DFT results

Crystal & Symmetry & System & Method & Result \\
\hline
trirutile Li2TiF6 & - & 300 K & r2SCAN & κL 2.8 W/m-K; lattice thermal conductivity without isotope scattering 2.8 W/m-K; phonon thermal conductivity κph in grains of size 100 nm 2.5 W/m-K; lattice component of thermal diffusivity 0.87 mm²/s; CV 3.19 MJ/(m³ K); heat-capacity-weighted anharmonic linewidth (% of frequency) 6.5 \\
NiRhTaO6 & P42nm & at 300 K & r2SCAN+U & ω at 50% κph accumulation 64 cm⁻¹; ω at 90% κph accumulation 201 cm⁻¹ \\
SrMoN3 & P1 & 600 K & r2SCAN & κL 2.6 W/m-K; lattice thermal conductivity without isotope scattering 2.6 W/m-K; phonon thermal conductivity κph in grains of size 100 nm 2.2 W/m-K; lattice component of thermal diffusivity 1.0 mm²/s; CV 2.64 MJ/(m³ K); heat-capacity-weighted anharmonic linewidth (% of frequency) 3.6 \\
BaGd2S4 & Pnma & 300 K & r2SCAN+rVV10 & single-grain lattice thermal conductivity κl (a axis, 100 nm grain) 1.4 W/m-K; lattice thermal conductivity κL of an individual 100 nm crystallite along the b axis 3.4 W/m-K; κL ∥ c (within one 100 nm grain) 1.6 W/m-K \\